Calculated properties

The complex formed by a nitrogen interstitial defect and a nitrogen interstitial defect in 4H-silicon carbide in P6_3mc, no. 186 (4H phase, S = 1/2 center with net charge +1 e, local symmetry close to C1) was studied in r2SCAN on HSE06 geometries (remark: this charge is never the stable one), where its net spin on all the C atoms equals 0.42 electrons, its net spin on all the N atoms equals 0.36 electrons and its net spin on all the Si atoms equals 0.22 electrons. The complex formed by silicon-site carbon and oxygen-site nitrogen in α-quartz silica in P3_221, no. 154 (q = 0, S = 1/2, approximately C1 symmetry) was studied in hybrid DFT (HSE06), where its net spin on all the C atoms equals -0.01 electrons, its net spin on all the N atoms equals 0.86 electrons, its net spin on all the O atoms equals 0.13 electrons and its net spin on all the Si atoms equals 0.01 electrons.